We ran our DFT code (PBE, five facets) on NiSi2 (C1) at Si richness 0.15 and found that its share of the leading facets is 59.7 %.

When AuAl2 (C1) at Al richness 1 is calculated with VASP (PBEsol), the share of the leading facets is 48.4 %.

We ran VASP (PBEsol) on RuGa (B$_2$) (Ga richness: 0.6) and found that its share of the leading facets is 92.1 % and its mean surface stress is -1.44 N/m.

We ran VASP (PBEsol) on L1_2-ordered Ag$_3$Zn with Zn richness of 0.8 and found that its share of the leading facets is 51.6 %, its avg. workfunction is 4.48 eV, its work-function variation is 245 meV and its mean surface stress is 1.63 N/m.

We ran PBE surface energies in the Wulff construction on RhAl (B$_2$) (Al richness: 0) and found that its share of the leading facets is 61.0 %.

When AgMg (B$_2$) (Mg richness: 0.8) is calculated with our DFT code (PBE, five facets), the share of the leading facets is 54.0 %.

When RhBe (B$_2$) (Be richness: 0.6) is calculated with VASP (PBEsol), the share of the leading facets is 79.8 %, the avg. workfunction is 4.21 eV and the mean surface stress is -0.248 N/m.

When PtAl$_2$ (C$_1$) (Al richness: 0) is calculated with Quantum ESPRESSO (PBE, unrelaxed), the share of the leading facets is 55.2 %, the avg. workfunction is 4.27 eV and the work-function variation is 249 meV.

We ran VASP (PBEsol) on Rh3Ta (L12) at Ta richness 0.1 and found that its share of the leading facets is 40.8 %, its avg. workfunction is 4.83 eV and its work-function variation is 327 meV.

We ran our DFT code (PBE, five facets) on AgZn (B$_2$) (Zn richness: 0.32) and found that its share of the leading facets is 51.6 %, its avg. workfunction is 4.41 eV, its work-function variation is 161 meV and its mean surface stress is 1.66 N/m.

When AuGa2 (C1) at Ga richness 0.2 is calculated with our DFT code (PBE, five facets), the share of the leading facets is 70.9 %.